According to RPBE//r2SCAN+rVV10, the reaction O-H* + AlMe3 → O-AlMe2* + CH4 (first ligand exchange) on dried amorphous SiO2, with strained, exposed Si and 1.4 free OH per nm² (1.45 nm² cell) (remark: r2SCAN+rVV10 missed its lab check on barriers; one patch of a glass that a learned potential made) has a forward reaction barrier from the adsorbed state of 0.26 eV, a transition-state energy relative to the separated reactants of 0.25 eV and a barrier for the back reaction of the adsorbed products of 1.56 eV.
According to DFT-r2SCAN, Th segregated to a substitutional site at the Σ5 (310)[001] STGB in fcc Ir (one Th atom per 0.23 nm² of boundary, pulled along its normal at 0 K with the lateral lattice held, 44-site bicrystal 3.9 Å across at its narrowest with boundaries 14 Å apart) (remark: not checked against measurements; the boundary with Th rearranged before its highest stress) has an ideal tensile strength change vs. pristine GB of -31.5 %.
At the RPBE + transition-state theory with a kT/h prefactor level, O vacancy near the amorphous HfO2/amorphous SiO2 interface (model 2) (0.6 Å into the amorphous SiO2 from interface 1, total charge 0, reaction: the O vacancy + H2 → 2 H on its cations) (remark: one path at one site in one model; the bonds that change differ from those named; not checked against measurements) shows a base-10 logarithm of the zero-point-corrected forward rate in s⁻¹ at 125 °C of -13.5, a base-10 logarithm of the zero-point-corrected forward rate in s⁻¹ at 400 °C of -2.5, a zero-point-corrected log10 of the reverse reaction rate in s⁻¹ at 125 °C of -15.1 and a zero-point-corrected log10 of the reverse reaction rate in s⁻¹ at 400 °C of -3.4.
According to binary-encounter-Bethe (BEB) theory on G0W0 levels//ωB97X-D3(BJ), gaseous TaHF3 (name: trifluorohydridotantalum) (remark: not checked against measurements) has a total electron ionization cross section at 10 eV of 0.141 Å², a total electron ionization cross section at 12 eV of 0.299 Å², a total electron ionization cross section at 15 eV of 0.741 Å², a total electron ionization cross section at 20 eV of 2.21 Å², a total electron ionization cross section at 30 eV of 4.72 Å² and a total electron ionization cross section at 50 eV of 7.07 Å².
According to r2SCAN-D4//ωB97X-D3(BJ), the gas-phase abstraction Rh(Me-amd)(CO)2 + Cl → Rh(CH3NC(CH2)NCH3)(CO)2 + HCl (Me-amd: N,N'-dimethylacetamidinate) (remark: the same calculation in ωB97M-V missed its lab check on activation energies; the saddle lies below the separated products) has an enthalpy of the doublet transition state relative to the separated reactants at 298 K of -65.6 kJ/mol.
At the B3LYP-D4/C-PCM level, the intermediate of hydrolytic In-As bond cleavage by water in In(OH)2(H2O)-AsH2 (InAs cluster) in aqueous solution (no further explicit waters, etchant at 1 mol/L, hydrolysis; at this point: with the bond whole and no new group other than water on the metal) shows an In–As_LG distance (LG: leaving group) of 2.801 Å.
At the LC-ωPBE-D3(BJ)/SMD//B3LYP-D4 level, Si–Br bond rupture by F⁻(aq) in the post-halogen-etch silicon model cluster Si(SiH3)3–Br (4 further explicit waters, etchant at 1 mol/L, associative path) (remark: this method missed its lab check; no saddle was found, so a constrained structure stands in for it) shows a free energy of the Si–F bond-forming transition state TS1 relative to the isolated reactants at 25 °C of 26.3 kJ/mol and a G(TS2) − G(separated reactants) for the Si–Br bond-breaking step at 25 °C of -27.5 kJ/mol.
At the HSE06 on r2SCAN geometries level, an In atom (bonded to 6 O; 3.77 Å from the defect) at an O vacancy (charge +2; the missing O was bonded to 1 In, 1 Ga and 1 Zn; nearest metals Zn at 1.8 Å, Ga at 2.0 Å, In at 2.6 Å, In at 3.3 Å and In at 3.4 Å) in In-Ga-Zn oxide (amorphous, 3:1:2 metal atomic ratio) (remark: such values missed their lab check, which had only other elements; a learned potential made the glass; the structure isn't a minimum in HSE06) shows an indium-115 quadrupolar coupling C_Q of 229 MHz.
At the B3LYP-D4/C-PCM with no outer waters level, the aqueous [Cu(NO3)3]²⁻ ion (distorted trigonal planar, singlet, ligand bound by 3 O; ligand, in any protonation state: nitrate) shows a highest harmonic vibrational frequency of 1450 cm^-1.
At the RPBE level, O at the Σ17 (530)[001] symmetric tilt grain boundary in bcc W (1.14 solute atoms per nm²) (remark: the same calculation in r2SCAN missed its lab check) shows a most negative segregation energy among the sites, from the most stable site in bulk W (negative = attractive) of -2.75 eV.
According to LC-ωPBE-D3(BJ)/SMD//B3LYP-D4, the aqueous reaction of HF2⁻ and NH4⁺ with Si(NHSiH3)2(NH2)-NH2 (a model cluster for Si3N4) that breaks the Si–N bond (3 further explicit waters, etchant at 1 mol/L, its parts already together, associative path) (remark: this method missed its lab check; ωB97M-V's Si-N barriers are far below those from measured etch rates) has a Gibbs free energy barrier at 25 °C (largest rise from the reactants or any preceding minimum, including off-path minima) of 29.9 kJ/mol and a lg(k/s⁻¹) per bond from Eyring theory at 25 °C and c(preassociated etchant) = 1 mol/L of 7.6.
According to optB86b-vdW on r2SCAN geometries, K in solid solution in orthorhombic Si2Zr (space group Cmcm) (rich limits set by the pure elements or spontaneous vacancies, ignoring other compounds) (remark: the same calculation in r2SCAN missed its lab check) has an equilibrium activation energy for diffusion by the Si vacancy mechanism, relative to its most stable site (Zr-rich limit) of 0.74 eV and a Si-rich equilibrium activation enthalpy of diffusion via V_Si, with its most stable site as the zero of energy of 3.03 eV.